compound & symmetry & case & theory & remark & surface energy γ [J m⁻²] \\
\hline
monoclinic ordered CaS$_{0.8}$Se$_{0.2}$ & C2/m & (110) face, 7.6 Å film & MS1 & doubtful: it includes the strain energy of another functional's geometry & 1.09 \\
monoclinic intermetallic PdAu$_{2}$Sn$_{4}$ & C2/m & (010) face, 10.4 Å film & DFT-PBEsol & - & 0.92 \\
hexagonal intermetallic Zr$_{3}$Ir$_{2}$RhGa$_{3}$ & P-62m & (10-10) face, 12.4 Å film & DFT-HSE06 & doubtful: it includes the strain energy of another functional's geometry & 2.25 \\
tetragonal rubidium chloride (RbCl$_{2}$) & I4/mmm & (100) face, 4.5 Å film & DFT-r2SCAN & - & 0.23 \\
BaZrPd2Sb2 & P-3m1 & (11-20) surface, 9.1 Å film & SOGGA & doubtful: it includes the strain energy of another functional's geometry & 1.03 \\
Mg3La2Zn3 & R3m & (11-20) surface, 5.0 Å film & PET-OMAD-S (machine-learned potential) & - & 0.71 \\
ullmannite-type IrSbSe & - & (001) face, 12.4 Å film & DFT-HSE06 & - & 1.25 \\
Ag2Cu7 & I4/mmm & (110) surface, 5.8 Å film & r2SCAN+SOC & doubtful: it includes the strain energy of another functional's geometry & 1.44 \\
monoclinic CuAlSeTe & Cc & (010) face, 16.3 Å film & DFT-PBEsol & - & 0.39 \\
Pd3Se2 & Cmcm & (100) surface, 5.4 Å film & DFT-r2SCAN & - & 0.60 \\
Ba4InO & I41/a & (001) surface, 9.0 Å film & vdW-DF & doubtful: it includes the strain energy of another functional's geometry & 0.56 \\
orthorhombic calcium zirconium oxide (Ca$_{2}$ZrO$_{4}$) & Pbam & (100) face, 11.4 Å film & DFT-r2SCAN & - & 1.49 \\